{"compound": "BaCuScTe3(130) surface", "space_group": "Cmcm, #63", "system": "Cu termination above Ba, from the bulk band edges", "method": "HSE", "electron affinity [eV]": 3.2}
{"compound": "AgAl5S8(100) surface", "space_group": "F-43m, #216", "system": "half a layer of Ag termination above 2 S, from the bulk band edges", "method": "HSE", "electron affinity [eV]": 3.5}